First-principles data

Q: What does HSE06 on r2SCAN geometries give for a Zn atom (bonded to 4 O; 3.89 Å from the defect) at an O vacancy (charge +2; the missing O was bonded to 2 Ga and 1 Zn; nearest metals Ga at 2.3 Å, Zn at 2.4 Å, Ga at 2.6 Å, Ga at 3.5 Å and Ga at 3.6 Å) in a-InGaZnO (In:Ga:Zn = 1:4:1) (remark: such values missed their lab check; a learned potential made the glass)?
A: The ⁶⁷Zn NMR quadrupolar coupling parameter C_Q is -30.2 MHz.

Q: What does DFT-r2SCAN give for a Zn atom (bonded to 4 O; 3.69 Å from the defect) at an O vacancy (charge +2; the missing O was bonded to 4 In; nearest metals In at 2.4 Å, In at 2.4 Å, In at 2.5 Å, In at 2.6 Å and Zn at 3.7 Å) in a-InZnO (In:Zn = 5:1) (remark: such values missed their lab check; a learned potential made the glass; the sign means little, as η is near 1)?
A: The ⁶⁷Zn NMR quadrupolar coupling parameter C_Q is 15.4 MHz and the electric field gradient asymmetry parameter is 0.90.

Task: estimate the LAK on r2SCAN geometries result for a Zn atom (bonded to 4 O; 3.98 Å from the defect) at an O vacancy (charge +2; the missing O was bonded to 2 In and 1 Ga; nearest metals Ga at 2.2 Å, In at 2.3 Å, In at 2.4 Å, Zn at 3.0 Å and In at 3.0 Å) in amorphous In-Ga-Zn oxide (In:Ga:Zn = 4:1:1) (remark: such values missed their lab check; a learned potential made the glass; includes a lasting rearrangement of the glass).
Answer: ⁶⁷Zn NMR quadrupolar coupling parameter C_Q 15.6 MHz

Q: What does DFT-r2SCAN give for a Zn atom (with a share of the trapped electrons; neighbours O at 2.03 and 2.05 Å; nearest metal Zn at 2.64 Å; 2.63 Å from the defect) at interstitial H (charge -1; as a hydroxyl; nearest metals Zn at 2.4 Å, Zn at 2.6 Å, Zn at 2.6 Å, Zn at 2.6 Å and Zn at 2.7 Å) in a-GaZnO (Ga:Zn = 1:2) (remark: such values missed their lab check; a learned potential made the glass; metals trap two of the electrons, and in HSE06 such forms are almost never as stable as charge +1; includes a lasting rearrangement of the glass)?
A: The ⁶⁷Zn NMR quadrupolar coupling parameter C_Q is 35.0 MHz and the electric field gradient asymmetry parameter is 0.43.

Q: What does LAK on r2SCAN geometries give for a Zn atom (bonded to 4 O; 3.41 Å from the defect) at interstitial H (charge -1; as H on metal; nearest metals Zn at 1.6 Å, In at 2.0 Å, In at 2.7 Å, Zn at 2.7 Å and Zn at 2.8 Å) in a-InZnO (In:Zn = 1:1) (remark: such values missed their lab check; a learned potential made the glass; usually not the lowest form at this charge; includes a lasting rearrangement of the glass)?
A: The ⁶⁷Zn NMR quadrupolar coupling parameter C_Q is 14.0 MHz.

Q: What does HSE06 on r2SCAN geometries give for a Zn atom (bonded to 4 O at 1.91 to 1.99 Å) in a-InGaZnO (In:Ga:Zn = 2:3:1) (pristine, quenched model 4) (remark: such values missed their lab check; a learned potential made the glass)?
A: The ⁶⁷Zn NMR quadrupolar coupling parameter C_Q is 5.2 MHz.

Q: What does DFT-r2SCAN give for a Zn atom (bonded to 4 O; 2.41 Å from the defect) at interstitial H (charge +1; as a hydroxyl; nearest metals Zn at 2.4 Å, Zn at 2.4 Å, Zn at 2.5 Å, Zn at 2.6 Å and Zn at 2.7 Å) in a-InZnO (In:Zn = 1:5) (remark: such values missed their lab check; a learned potential made the glass; includes a lasting rearrangement of the glass; the sign means little, as η is near 1)?
A: The ⁶⁷Zn NMR quadrupolar coupling parameter C_Q is -25.2 MHz and the electric field gradient asymmetry parameter is 0.99.

Q: What does DFT-r2SCAN give for a Zn atom (bonded to 5 O; to 4 O without the defect; 3.89 Å from the defect) at interstitial H (charge -1; as a hydroxyl; nearest metals Zn at 2.5 Å, Zn at 2.5 Å, Zn at 2.5 Å, Zn at 2.8 Å and Ga at 3.2 Å) in a-InGaZnO (In:Ga:Zn = 1:1:4) (remark: such values missed their lab check; a learned potential made the glass; it may ionize in a larger cell; metals trap two of the electrons, and in HSE06 such forms are almost never as stable as charge +1)?
A: The ⁶⁷Zn NMR quadrupolar coupling parameter C_Q is -16.2 MHz and the electric field gradient asymmetry parameter is 0.48.